Calculated properties

Compound, Space group, Case, Theory, Result
Sr3P2H4, R-3m, -, "the study of doping limits (r2SCAN+rVV10, against HSE06's band edges)", p-type Fermi level limit above E_v 1.12 eV; CBM energy minus n-type Fermi-level pinning energy 0.45 eV; doping limit (lesser of n-type and p-type) 0.45 eV
Cs2BaSrSi2Te6, C2, (110) surface, r²SCAN, γ_surf 0.26 J m⁻²
K6O9S2, "Fm-3m, No. 225", -, HSE, theoretical energy gap 3.75 eV
Ra2GeO4, "Cmce, No. 64", -, r²SCAN, bulk modulus K 73 GPa
Cr2NiO7, "P21, No. 4", -, r2SCAN+U+rVV10, volume per atom 14.4 Å³ per atom
Ga11CuTi4(1 1 1), "I4/mmm, No. 139", -, r²SCAN, γ_surf 0.83 J m⁻²
LiAg2VO4, I-42m, -, HSE, "theoretical smallest direct band-gap energy E_g,dir 3.18 eV"
ZnCu4AgO8, "C2/m, No. 12", -, r²SCAN, net spin moment 0.00 μ_B/atom